Formula  System  Functional  Remark  Result
amorphous WO3 with 4.1 OH per nm² (a model of tungsten's native oxide)  inhibitor layer of bis(dimethylamino)dimethylsilane (bound by SiMe2(NMe2)2 + 2 H* → SiC4H13N* + C2H7N), 1.46 nm² cell  optB88-vdW//r²SCAN+rVV10  r2SCAN+rVV10 missed its lab check on layers' densities and losses; one patch of a glass that a learned potential made; the first product reacted further  stepwise reaction energy per added molecule for a coverage increase from 0 to 0.7 molecules/nm² -1.92 eV; stepwise reaction energy per added molecule for a coverage increase from 0.7 to 1.4 molecules/nm² -1.53 eV; stepwise reaction energy per added molecule for a coverage increase from 1.4 to 2 molecules/nm² -0.90 eV
a-TiO2 with a surface OH coverage of 4.1 per nm²  inhibitor layer of acetylacetone (enol) (bound by Hacac + OH* → C5H7O2* + H2O), 1.46 nm² supercell  rev-vdW-DF2//r²SCAN+rVV10  r2SCAN+rVV10 missed its lab check on layers' densities and losses; one patch of a glass that a learned potential made; sensitive to the site  stepwise reaction energy per added molecule for a coverage increase from 0 to 0.7 molecules/nm² -0.87 eV; stepwise reaction energy per added molecule for a coverage increase from 0.7 to 1.4 molecules/nm² -0.53 eV; stepwise reaction energy per added molecule for a coverage increase from 1.4 to 2 molecules/nm² 0.02 eV; stepwise reaction energy per added molecule for a coverage increase from 2 to 2.7 molecules/nm² 0.15 eV
Mo (110), bare  inhibitor layer of 1,3-diisopropylimidazol-2-ylidene (bound by IiPr → C9H15N2* + ½ H2), 1.54 nm² supercell  r²SCAN+rVV10  this method missed its lab check on layers' densities and losses; its electronic state is in doubt  stepwise reaction energy per added molecule for a coverage increase from 2 to 2.6 molecules/nm² 0.93 eV
amorphous Si3N4 with 4.3 NH2 and 4.3 NH per nm²  inhibitor layer of CF3COOH (bound by CF3COOH + NH2* → C2O2F3* + NH3), 1.16 nm² cell  r²SCAN+rVV10  this method missed its lab check on layers' densities and losses; one patch of a glass that a learned potential made; the slab has a lower form  stepwise reaction energy per added molecule for a coverage increase from 0 to 0.9 molecules/nm² -0.97 eV; stepwise reaction energy per added molecule for a coverage increase from 0.9 to 1.7 molecules/nm² -0.71 eV; stepwise reaction energy per added molecule for a coverage increase from 1.7 to 2.6 molecules/nm² -0.61 eV; stepwise reaction energy per added molecule for a coverage increase from 2.6 to 3.4 molecules/nm² -0.35 eV; stepwise reaction energy per added molecule for a coverage increase from 3.4 to 4.3 molecules/nm² -0.24 eV